{"compound": "amorphous SiO2 with a surface OH density of 4.1 nm⁻²", "system": "etch step (*O)3SiF + SF4(g) → (*O)2SiF2 + *OSF3 (SF4 breaking the Si-O back bond), Si site with initial bond lengths Si-F 1.58 Å and Si-O 1.60, 1.61, 1.63 Å, breaking the 1.60 Å bond, 1.45 nm² cell", "method": "RPBE//r2SCAN+rVV10", "remark": "r2SCAN+rVV10 missed its lab check on barriers; one patch of a glass that a learned potential made; one site of one small amorphous model; the reference surface relaxed to a lower form; the surface is metastable, as it has a lower form", "activation barrier (from the adsorbed state) [eV]": 1.19, "transition-state energy (relative to the separated reactants) [eV]": 1.26, "reverse barrier [eV]": 0.08, "overall barrier (largest rise from any state to a later one) [eV]": 1.45}
{"compound": "free pair of neutral tin and hafnium atoms", "system": "lowest-lying state found, measured from the free-atom dissociation limit", "method": "scalar-relativistic MP2", "remark": "not checked against measurements; lacks spin-orbit coupling, which matters here", "interaction energy (1.8 Å apart) [eV]": 7.668, "interaction energy (2 Å apart) [eV]": 1.384, "interaction energy (2.2 Å apart) [eV]": -1.517, "interaction energy (2.4 Å apart) [eV]": -2.646}